{"formula": "bare Ni(111)", "case": "ordered monolayer of the phosphonic acid C8H19O3P (R-PO(OH)2 → RPO3H* + ½ H2, R = octyl), 3.21 molecules per nm², 1 per cell", "xc": "BEEF-vdW on rev-vdW-DF2 geometries", "remark": "not checked against measurements; uncertain by about 0.2 μB", "FM slab spin moment difference, coated minus uncoated [μB per molecule]": 0.2}